DFT results

1. WMoPtAl intermetallic (#216): HISS (remark: without LO-TO splitting) highest zone-center phonon 306 cm⁻¹
2. tin selenide Sn3Se4 (#55): HISS (remark: doubtful: it relaxed to a cell whose proportions differ from the given one's by over 8%) calculated band gap 0.49 eV
3. In2TeS (#31), +1.2% [001] uniaxial strain: PBEsol volume 27.3 Å³ per atom
4. Cu4Si (I4/m), +2.25% uniaxial strain along [001]: HSE06 (remark: without LO-TO splitting) highest zone-center phonon 268 cm⁻¹
5. potassium scandium telluride KScTe2 (#166): r²SCAN electron effective mass 0.67 electron masses
6. Cs2Mg2AsSb (#99): r²SCAN (remark: without LO-TO splitting) highest zone-center phonon 271 cm⁻¹
7. strontium zinc oxide SrZn2O3 (#71): r²SCAN formation energy -2.09 eV per atom
8. CaZnAsI (#166): HSE06+D3 (remark: without LO-TO splitting) highest zone-center phonon 255 cm⁻¹
9. cobalt zirconium tantalum silicide Co4ZrTaSi4 (#65): LDA calculated band gap 0.00 eV
10. tantalum aluminum carbide Ta3AlC2 (#194), under 8 GPa: r²SCAN change in volume -3.117 %
11. TaTi2MoCo2 (Fmm2): r²SCAN+rVV10 volume 14.3 Å³ per atom
12. MgAlGaSnAs4 (I-4): PBE0 volume 25.1 Å³ per atom
13. CrFeCoPb intermetallic (#216): MGGAC (remark: doubtful: the cells may be in different spin or electronic states, so their differences needn't come from the stated change) magnetic moment 1.42 μB per atom
14. face-centered cubic titanium: r²SCAN density of states within about 0.4 eV of the Fermi level 1.538 states/eV per atom
15. CoPdZn10 intermetallic (#12): PET-OMat-S (machine-learned potential) volume 14.1 Å³ per atom
16. Pb2Sb2O7 (lead antimonate) (#74): r²SCAN (remark: without LO-TO splitting) highest zone-center phonon 759 cm⁻¹
17. Sc4PAsBi2 (#10), sheared by +1.8% between the [010] and [001] axes: PBEsol calculated band gap 0.00 eV
18. indium tin antimonide InSnSb (#186), -2.4% [0001] uniaxial strain: r²SCAN+D3(BJ) (remark: doubtful) density of states within about 0.2 eV of the Fermi level 0.362 states/eV per atom
19. HfTeHI (#8): r²SCAN calculated band gap 1.68 eV
20. Au2Ga (P63/mmc): PBEsol density of states within about 0.2 eV of the Fermi level 0.300 states/eV per atom, elastic constant C11 99.88 GPa, elastic constant C12 108.5 GPa, elastic constant C13 116.0 GPa, elastic constant C33 197.0 GPa, elastic constant C44 69.08 GPa
21. cobalt indium germanide Co3In2Ge (#65): PET-OMat-S (machine-learned potential) formation energy 0.06 eV per atom
22. tantalum tungsten molybdenum nitride Ta2WMoN4 (#25): PBEsol (remark: without LO-TO splitting) highest zone-center phonon 605 cm⁻¹
23. strontium zirconium lead oxide Sr4ZrPb3O12 (#2), biaxially strained by +1.6% in the (010) plane: HISS calculated smallest direct gap 2.596 eV
24. strontium lutetium gold sulfide SrLuAuS3 (#63): PBEsol hole mass (harmonic mean over directions) 0.506 m_e, shear modulus (Hill average) 24.45 GPa, Young's modulus (Hill average) 64.92 GPa, Poisson's ratio (Hill average) 0.328, longitudinal speed of sound in a polycrystal 3.643 km/s